Computed values

formula & system & theory & remark & result \\
\hline
Sm-doped monoclinic Hf0.5Zr0.5O2 (P21/c) with Sm on 6.25% of cation sites and charge-compensating vacancies on 1.56% of O sites & zero pressure, one Hf15Zr15Sm2O63 SQS & PBEsol & - & tr(ε^S)/3 (static, relative) 19.3; smallest principal value of ε_r^S (static) 16.3; middle principal static relative permittivity at fixed strain 19.8; largest principal static dielectric constant at fixed strain 21.7 \\
Bi-substituted polar orthorhombic ZrO2 with Bi on 18.8% of cation sites and 4.69% of the O sites vacant to compensate it & zero pressure, one Zr26Bi6O61 SQS & r2SCAN+rVV10 & a more distorted form of the stress-free polar phase is lower & tr(ε^S)/3 (static, relative) 29.0; ε_aa(0) at fixed strain, a being the long axis 24.9; static relative permittivity ε_r along the b axis at constant strain 29.5; static relative permittivity ε_r along the polar c-axis at constant strain 32.7 \\
tetragonal ZrO2:Gd,Ta (P42/nmc, 3.12% Gd and 3.12% Ta relative to all cations) & zero pressure, one Zr30GdTaO64 SQS & LDA & the same calculation in r2SCAN+rVV10 missed its lab check; functionals disagree widely & tr(ε^S)/3 (static, relative) 42.3; smallest principal value of ε_r^S (static) 21.4; middle principal static relative permittivity at fixed strain 49.6; largest principal static dielectric constant at fixed strain 55.8 \\
tetragonal (P42/nmc) ZrO2 with Al on 6.25% of the cation sites and compensating vacancies on 1.56% of the O sites & clamped to the polar phase's (111) plane at +1% biaxial strain, in its own lowest orientation, one quasi-random Zr30Al2O63 cell & r2SCAN & the same calculation in r2SCAN+rVV10 missed its lab check; the tetragonal cell is distorted, and is tetragonal only on average & tr(ε^S)/3 (static, relative) 51.4; out-of-plane static permittivity at fixed strain, fourfold axis about 55° from the film normal 43.8; smallest principal value of ε_r^S (static) 19.3; middle principal static relative permittivity at fixed strain 58.1; largest principal static dielectric constant at fixed strain 76.7 \\
Zn-doped rutile TiO2 with 1 Zn replacing Ti and 1 O vacancy per 8 formula units & energetically preferred among the configurations studied, no residual stress, space group No. 8 (Cm), a ≤ b (ideal rutile host axes), monodomain at 0 K with strain held fixed & PBEsol & the same calculation in r2SCAN+rVV10 missed its lab check; the cell is polar, so this may be a frozen ferroelectric's response; undoped rutile TiO2 comes out much too soft & average static dielectric constant 82.1; ε_s along a 69.1; b-axis static dielectric constant 69.1; zero-frequency relative permittivity for E ∥ c 108 \\
Ba-doped tetragonal (P42/nmc) ZrO2 with Ba on 3.12% of cation sites and compensating vacancies on 1.56% of O sites & zero pressure, one Zr31BaO63 SQS & PBEsol & the same calculation in r2SCAN+rVV10 missed its lab check; the cell is held, and may deform if free; linear only in small fields; functionals disagree widely & tr(ε^S)/3 (static, relative) 138.9; smallest principal value of ε_r^S (static) 23.2; middle principal static relative permittivity at fixed strain 118.9; largest principal static dielectric constant at fixed strain 274.5 \\
monoclinic P21/c ZrO2 co-doped with Y (3.12%) and Nb (3.12%) on the cation sublattice & zero pressure, one Zr30YNbO64 SQS & r2SCAN & - & tr(ε^S)/3 (static, relative) 20.5; smallest principal value of ε_r^S (static) 16.7; middle principal static relative permittivity at fixed strain 21.5; largest principal static dielectric constant at fixed strain 23.3 \\
tetragonal (P42/nmc) ZrO2 doped with 12.5 cation% Si clustered on neighboring cation sites & fully relaxed Zr28Si4O64 supercell & LDA & the same calculation in r2SCAN+rVV10 missed its lab check; the tetragonal cell is distorted, and is tetragonal only on average & tr(ε^S)/3 (static, relative) 30.0; smallest principal value of ε_r^S (static) 22.2; middle principal static relative permittivity at fixed strain 32.5; largest principal static dielectric constant at fixed strain 35.4 \\
polar orthorhombic (Pca21) Hf0.5Zr0.5O2 with Y on 6.25% of the cation sites and compensating vacancies on 1.56% of the O sites & (111) film at -2% biaxial strain, one quasi-random Hf15Zr15Y2O63 cell & PBEsol & not checked against measurements & tr(ε^S)/3 (static, relative) 23.3; out-of-plane static dielectric constant at fixed strain 24.1; tr(ε_∞)/3 5.25; ε_aa(0) at fixed strain, a being the long axis 20.1; static relative permittivity ε_r along the b axis at constant strain 24.5; static relative permittivity ε_r along the polar c-axis at constant strain 25.3 \\
Al-doped tetragonal (P42/nmc) Hf0.5Zr0.5O2 with Al on 6.25% of cation sites and compensating vacancies on 1.56% of O sites & in-plane lattice fixed to the polar phase's (001) plane at -1% biaxial strain, most stable orientation of this phase, one Hf15Zr15Al2O63 special quasirandom structure & PBEsol & the same calculation in r2SCAN+rVV10 missed its lab check; functionals disagree widely & tr(ε^S)/3 (static, relative) 71.6; static κ normal to the film at fixed strain, in-plane fourfold axis 78.7; smallest principal value of ε_r^S (static) 19.5; middle principal static relative permittivity at fixed strain 64.5; largest principal static dielectric constant at fixed strain 130.9 \\
MgO/CaO superlattice (rock salt, (110) orientation) & 1 and 1 cation planes in turn, stress-free, space group P4/mmm, pseudocubic axes a ≤ b, single domain at 0 K and fixed strain & r2SCAN+rVV10 with PBEsol's Born charges and ε∞ & not checked against measurements; r2SCAN+rVV10 misses the rise in permittivity seen in real (Be,Mg)O films & average static dielectric constant 41.6; static permittivity ε_⊥ perpendicular to the layers 36.8; ε_s along a 36.8; b-axis static dielectric constant 36.8; zero-frequency relative permittivity for E ∥ c 51.3 \\
monoclinic (P21/c) Hf0.5Zr0.5O2 with Sc on 18.8% of the cation sites and compensating vacancies on 4.69% of the O sites & stress-free, one quasi-random Hf13Zr13Sc6O61 cell & LDA & - & tr(ε^S)/3 (static, relative) 17.6; smallest principal value of ε_r^S (static) 15.6; middle principal static relative permittivity at fixed strain 18.0; largest principal static dielectric constant at fixed strain 19.1 \\
La-substituted polar orthorhombic HfO2 with La on 6.25% of cation sites and 1.56% of the O sites vacant to compensate it & (001) film, +1% epitaxial strain, one Hf30La2O63 SQS supercell & LDA & not checked against measurements & tr(ε^S)/3 (static, relative) 22.9; out-of-plane static dielectric constant at fixed strain 23.1; tr(ε_∞)/3 5.13; ε_aa(0) at fixed strain, a being the long axis 20.6; static relative permittivity ε_r along the b axis at constant strain 25.0; static relative permittivity ε_r along the polar c-axis at constant strain 23.1 \\
polar orthorhombic (Pca21) HfO2 with Sc on 12.5% of the cation sites and F on 6.25% of the anion sites & zero pressure, one Hf28Sc4O60F4 SQS & r2SCAN & - & tr(ε^S)/3 (static, relative) 20.5; ε_aa(0) at fixed strain, a being the long axis 18.5; static relative permittivity ε_r along the b axis at constant strain 21.3; static relative permittivity ε_r along the polar c-axis at constant strain 21.8 \\
m-phase Hf0.5Zr0.5O2 (P21/c), uncompensated V_O site fraction 1.56% & in-plane lattice fixed to the polar phase's (001) plane at +2% biaxial strain, most stable orientation of this phase, one Hf16Zr16O63 special quasirandom structure & LDA & not checked against measurements & tr(ε^S)/3 (static, relative) 18.3; clamped static ε_⊥ with the long axis and the twofold axis in-plane 21.2; tr(ε_∞)/3 5.31; smallest principal value of ε_r^S (static) 15.3; middle principal static relative permittivity at fixed strain 18.5; largest principal static dielectric constant at fixed strain 21.2 \\
tetragonal (P42/nmc) ZrO2 doped with Al on 6.25% of the cation sites, with compensating vacancies on 1.56% and uncompensated vacancies on 3.12% of the O sites & zero pressure, one Zr30Al2O61 SQS & PBEsol & the same calculation in r2SCAN+rVV10 missed its lab check & tr(ε^S)/3 (static, relative) 42.5; smallest principal value of ε_r^S (static) 22.3; middle principal static relative permittivity at fixed strain 48.4; largest principal static dielectric constant at fixed strain 57.0 \\
ZrO2 in the monoclinic P21/c phase with cation-site fractions of 6.25% Al and 6.25% Gd and a compensating O-site vacancy fraction of 3.12% & zero pressure, one Zr28Al2Gd2O62 SQS & HSE06 & - & tr(ε^S)/3 (static, relative) 19.1; smallest principal value of ε_r^S (static) 16.7; middle principal static relative permittivity at fixed strain 19.5; largest principal static dielectric constant at fixed strain 21.1 \\
perovskite SrTiO3 with 1 Al and 1 Nb both substituting for Ti per 8 formula units & 0 K clamped monodomain response, lowest-energy atomic arrangement found, zero-stress geometry in Pm, axes a_pc ≤ b_pc ≤ c_pc & PBEsol & the same calculation in r2SCAN+rVV10 missed its lab check; a very soft mode makes the permittivity uncertain along one axis; functionals disagree over twofold along one direction; the cell is polar, so this may be a frozen ferroelectric's response; omits the quantum motion that keeps real SrTiO3 non-polar & average static dielectric constant 233; ε_s along a 110; b-axis static dielectric constant 111; zero-frequency relative permittivity for E ∥ c 479 \\
perovskite BaTiO3 with 2 Ti replaced by Hf in a supercell of 8 formula units & one quasi-random cell, stress-free, space group Cm, pseudocubic axes a ≤ b ≤ c, single domain at 0 K and fixed strain & PBEsol & the same calculation in r2SCAN+rVV10 missed its lab check; the cell is polar, so this may be a frozen ferroelectric's response & average static dielectric constant 42.7; ε_s along a 49.9; b-axis static dielectric constant 49.9; zero-frequency relative permittivity for E ∥ c 28.2 \\
tetragonal (P42/nmc) ZrO2 with Lu on 6.25% of the cation sites and Nb on 6.25% of the cation sites & stress-free, one quasi-random Zr28Lu2Nb2O64 cell & r2SCAN & the same calculation in r2SCAN+rVV10 missed its lab check & tr(ε^S)/3 (static, relative) 50.8; smallest principal value of ε_r^S (static) 19.3; middle principal static relative permittivity at fixed strain 63.9; largest principal static dielectric constant at fixed strain 69.0 \\
Y-doped monoclinic HfO2 (P21/c) with Y on 12.5% of cation sites and charge-compensating vacancies on 3.12% of O sites & in-plane lattice fixed to the polar phase's (111) plane at +2% biaxial strain, most stable orientation of this phase, one Hf28Y4O62 special quasirandom structure & r2SCAN & not checked against measurements & tr(ε^S)/3 (static, relative) 18.3; clamped out-of-plane static dielectric constant, long axis tilted ~55° and 2-fold axis ~55° from the film normal, the normal lying within the obtuse angle 18.8; tr(ε_∞)/3 4.53; smallest principal value of ε_r^S (static) 15.7; middle principal static relative permittivity at fixed strain 19.0; largest principal static dielectric constant at fixed strain 20.2 \\
m-phase ZrO2 with P21/c symmetry & in-plane cell vectors of the polar phase's (011) plane scaled by +1% biaxial strain, own orientation of lowest energy & r2SCAN+rVV10 & not checked against measurements & tr(ε^S)/3 (static, relative) 21.6; static permittivity normal to the film (at fixed strain, with its long axis in the film's plane and its twofold axis at about 45° to the film's normal) 23.7; tr(ε_∞)/3 4.96; smallest principal value of ε_r^S (static) 17.0; middle principal static relative permittivity at fixed strain 23.7; largest principal static dielectric constant at fixed strain 24.2 \\
Ti-substituted HfO2 (monoclinic, P21/c) with a Ti cation fraction of 6.25% & in-plane lattice fixed to the polar phase's (111) plane at +2% biaxial strain, most stable orientation of this phase, one Hf30Ti2O64 special quasirandom structure & r2SCAN+rVV10 & not checked against measurements & tr(ε^S)/3 (static, relative) 19.7; clamped out-of-plane static dielectric constant, long axis tilted ~55° and 2-fold axis ~55° from the film normal, the normal lying within the obtuse angle 20.8; tr(ε_∞)/3 4.85; smallest principal value of ε_r^S (static) 15.9; middle principal static relative permittivity at fixed strain 21.2; largest principal static dielectric constant at fixed strain 22.1 \\
Mg-substituted polar orthorhombic HfO2 with Mg on 3.12% of cation sites and 1.56% of the O sites vacant to compensate it & (001) film, +1% epitaxial strain, one Hf31MgO63 SQS supercell & LDA & not checked against measurements & tr(ε^S)/3 (static, relative) 21.7; out-of-plane static dielectric constant at fixed strain 21.8; tr(ε_∞)/3 5.07; ε_aa(0) at fixed strain, a being the long axis 19.4; static relative permittivity ε_r along the b axis at constant strain 24.0; static relative permittivity ε_r along the polar c-axis at constant strain 21.8 \\